Computed values

According to r²SCAN+D4, Bi2 S4 Sr3 Te2 (R-3m) has a calculated band gap of 1.3 eV.
According to MACE-MPA-0 (machine-learned potential), Fe5 Ga1 (Cmmm) has a formation energy per atom of -0.1 eV per atom.
According to PET-MAD-S 1.6 (machine-learned potential), potassium hexafluoroaurate (KAuF6) (R-3m) has a formation energy per atom of -1.7 eV per atom.
According to PBEsol, Fe1 Ni1 P1 (P-62m) has a magnetization M of 0.4 Bohr magnetons per atom.
At the PBEsol level, barium azide (BaN6) (Fddd) (lattice fixed to that of CaN6) shows a lowest optical-branch frequency at the BZ center (negative for an imaginary mode) of -129.9 cm-1, a mean electronic dielectric constant ε_∞ of 3.822 and a polarization-averaged long-wavelength refractive index of 1.955.
According to EAM (force field), Ta3W5 (Im-3m) has a lowest optical-branch frequency at the BZ center (negative for an imaginary mode) of 94.44 cm-1.
According to HSE06, In2 Ir1 (C2/m) (+4.5% biaxial strain in (001), no Poisson relaxation) has a calculated band gap of 0.0 eV.
At the r²SCAN+D3(BJ) level, Ca1 Ga1 H5 (P2_1) (+3% biaxial strain in (001), no Poisson relaxation) shows an E_strained − E_unstrained of 5.391 meV per atom and a mean in-plane stress σ_∥ (positive = tensile) of 2.604 GPa.
According to PET-OMAD-S (machine-learned potential), CaAg2Ge (R-3m) has a formation energy per atom of -0.2 eV per atom.
At the PBEsol level, As1 Sr1 Zn1 (C2/m) shows a S-wave velocity of the polycrystalline material of 2.219 km/s and a Debye temperature Θ_D from the average sound velocity of 253.5 K.
According to MACE-MPA-0 (machine-learned potential), Al2 Mg1 O6 Sn1 (R3) (+1% (0001) biaxial strain) has an E_strained − E_unstrained of 2.619 meV per atom and a mean in-plane stress σ_∥ (positive = tensile) of 4.122 GPa.
At the r²SCAN+rVV10 level, 3R-MoS2 (R3m) shows a calculated band gap of 1.0 eV.